1. LiAgSc2Te4 [I-4, tetragonal]: r2SCAN CBM effective mass 1.27 m_0
2. Cs2TeS2 [Cmc21, orthorhombic]: PBEsol CBM effective mass 0.55 m_0
3. Pb3Sb2S4Te2 [R-3m]: HSE06 CBM effective mass 0.13 m_0
4. Li2In2STe3 [C2, monoclinic]: EV93 CBM effective mass 0.31 m_0
5. sodium hexachloroplumbate(IV) [P-3m1, trigonal]: optB86b-vdW (remark: doubtful: it relaxed to a cell whose proportions differ from the given one's by over 8%) CBM effective mass 0.44 m_0
6. ordered SrS0.25Se0.75 [Cmmm, orthorhombic]: PBEsol (remark: doubtful) CBM effective mass 0.38 m_0
7. Sr4PbS5 [I4/m, tetragonal]: rev-vdW-DF2 CBM effective mass 0.29 m_0
8. rock-salt TlCl [Fm-3m]: PBEsol CBM effective mass 0.32 m_0; vs lab value: TlCl (phase not stated): electron mass 0.551 m_e (polaron mass, at 5 K or lower, cyclotron resonance)
9. Ba5SrZrO8 [Immm]: r2SCAN+D3(BJ) CBM effective mass 0.67 m_0
10. Cu2N2C2SO [Pm, monoclinic]: rVV10 CBM effective mass 0.92 m_0
11. CdHg2Zn3Se6 [P3m1, trigonal]: r2SCAN (remark: doubtful: the gap is so narrow that the bands may be inverted) CBM effective mass 0.05 m_0
12. Sr4CdO5 [I4/mmm, tetragonal]: PBEsol+D3(BJ) CBM effective mass 0.44 m_0
13. AuAsO4 [I-4, tetragonal]: mBJ (remark: doubtful) CBM effective mass 3.51 m_0
14. Ge2AlTaO6 [Pmm2]: PBEsol CBM effective mass 0.39 m_0
15. Mg2SrWO6 [C2/m, monoclinic]: PBEsol CBM effective mass 0.90 m_0
16. Sn2CN4 [Aea2, orthorhombic]: optB88-vdW CBM effective mass 0.61 m_0
17. In2Al5P7 [R3m, rhombohedral]: r2SCAN CBM effective mass 0.35 m_0
18. Au4H4Se3S [Cm]: rVV10 CBM effective mass 0.33 m_0
19. Rb2SeI6 [Fm-3m, cubic]: r2SCAN CBM effective mass 0.25 m_0
20. PtTeO4 [I-4, tetragonal]: mBJ CBM effective mass 0.65 m_0
21. Mg2Zn3O5 [I-4m2]: PBEsol CBM effective mass 0.24 m_0
22. SnAs4Se7 [P-3m1, trigonal]: TASK CBM effective mass 0.21 m_0
23. KIrSe2 [R-3m]: GAM CBM effective mass 0.33 m_0
24. RbInSbH [P3m1]: PBEsol CBM effective mass 0.06 m_0
25. AgAuAl2Se4 [I-4, tetragonal]: HISS+SOC CBM effective mass 0.16 m_0
26. KAlS2 [P-4m2, tetragonal]: GAM CBM effective mass 0.34 m_0
27. CaMgS2 [P4/mmm, tetragonal]: mBEEF CBM effective mass 0.35 m_0
28. Th4N4I3Br [I4mm]: r2SCAN CBM effective mass 0.84 m_0
29. MgZnPt2O6 [R3, rhombohedral]: PBEsol CBM effective mass 1.50 m_0
30. Ga4BSb5 [I-4, tetragonal]: HISS (remark: doubtful) CBM effective mass 0.26 m_0
31. Sn3O2I2 [C2/m, monoclinic]: SCAN+rVV10 CBM effective mass 0.30 m_0
32. magnesium metaphosphate [P-31m, trigonal]: r2SCAN CBM effective mass 0.46 m_0